compound; symmetry; case; functional; remark; result
O-vacancy defect in an a-Ga-Zn-O film composition of Ga:Zn = 5:1 (atomic); -; 174-atom model no. 7; HISS + transition-state theory with r2SCAN prefactors; "a learned potential made the glass; not checked against measurements"; "defect diffusivity at 100 °C in charge state +2, as log10(D in cm²/s) -21.8; defect diffusivity at 200 °C in charge state +2, as log10(D in cm²/s) -17.3"
InSb:S (F-43m, N_S = 4.5×10²⁰ cm⁻³, 3.12% of Sb sites); -; periodically arranged neutral impurities, cell dimensions from r2SCAN+rVV10 for the undoped crystal, no spin-orbit interaction; HSE06 on r2SCAN geometries; "this method missed its lab check; the sampled k-points may miss some valleys"; "shift of the absorption edge to higher energy in the dopant-free host with the same number of extra electrons in jellium 1.028 eV; m*_opt (undoped host + jellium, same electron concentration) 0.176 m0; intraband plasma frequency of the pure host at equal electron doping with a homogeneous neutralizing background 1.88 eV"
amorphous In-Ga-Zn oxide (In:Ga:Zn = 3:1:1); -; "O atom (neighbours Ga at 1.88 Å (which has 5 O), Zn at 1.95 Å (4 O), In at 2.11 Å (6 O); 2.21 Å from the defect) at an O vacancy (charge +2; the missing O was bonded to 1 In and 2 Ga; nearest metals Ga at 2.1 Å, Ga at 2.2 Å, In at 2.8 Å, In at 3.4 Å and In at 3.5 Å)"; LAK ΔSCF on r2SCAN geometries; "not checked against measurements; a learned potential made the glass; without the cell's charged background, about 0.2 eV higher per unit of positive charge"; ΔBE(O 1s) relative to the O mean in the defect-free film -0.09 eV
the second transition state in the aqueous oxidation of the Ge-Ge bond of GeH(OH)2-GeH3 (a cluster model of germanium) by H2O2 with F⁻; -; "3 further explicit waters, etchant at 1 mol/L, its parts already together, multistep oxidation; at this point: Ge-O forms, Ge-Ge breaks, O-O breaks and H transfer"; B3LYP-D4/C-PCM; -; "r(Ge–Ge_leaving) 2.596 Å; imaginary-mode frequency ν_i (magnitude) 537 1/cm"
beta-Ga2O3; C2/m; F at an interstitial site, in the q = -1 charge state; HSE06 (partly with r2SCAN force constants) + T-matrix; "not checked against measurements; the defect's scattering is probably a little low; a charged defect's resonance can depend on the cell's size"; lowest resonance frequency in phonon scattering from the phase shifts, including broad resonances 7.7 THz
Br on the clean (-111) surface of monoclinic ZrO2; -; 0.75/nm² coverage; r2SCAN+rVV10; -; "deformation energy of the surface 0.35 eV; interaction term of the adsorption energy, with adsorbate and surface in their deformed geometries -1.66 eV; non-local dispersion part of the adsorption energy -0.20 eV; ΔZPVE upon adsorption 0.02 eV; highest harmonic vibrational frequency of the adsorbate 138 1/cm"
clean Si(111)-2×2 adatom surface; -; reaction GaCl(g) → GaCl* (adsorption of a growth species), 1.54 nm² slab cell; HSE06-D3(BJ)//r2SCAN+rVV10; "not checked against measurements; a bond of the slab itself opens"; reaction energy for adsorption (negative if exothermic) -1.57 eV
aqueous [Ce(CO3)(H2O)7]⁺; -; "capped square antiprismatic, doublet, ligand bound by 2 O; ligand, in any protonation state: carbonate"; B3LYP-D4/C-PCM with 12 explicit outer waters; -; "average distance between Ce and the ligand's coordinating O 2.529 Å; mean Ce–O(water) bond distance 2.648 Å; hydrogen-bond number N_HB (donor: solute, acceptor: outer waters) 13; number of H-bonds accepted by the solute from the outer waters 9"